With PET-MAD-S 1.6 (machine-learned potential), we obtain for the (001) surface of Zr2TaC2N (I4/mmm) (20.5 Å film) a surface formation energy of 1.87 J/m^2.
Calculations on the (10-10) surface of NbC (P63/mmc) (10.8 Å film) with MACE-MPA-0 (machine-learned potential) yield a surface formation energy of 2.29 J/m^2. In experiments on NbC (Fm-3m), the mean surface energy is 2.35 J/m².
Calculations on the (11-20) facet of geikielite (magnesium metatitanate) (#148) (film thickness 10.1 Å) with LDA+U (remark: doubtful: it includes the strain energy of another functional's geometry) yield a surface formation energy of 1.83 J/m^2.
With DFT-LDA, we obtain for the (11-20) facet of rhombohedral Ag₂TaNbO₆ (silver tantalum niobium oxide) (#148) (film thickness 8.2 Å) (remark: doubtful: it includes the strain energy of another functional's geometry) a surface formation energy of 1.40 J/m^2.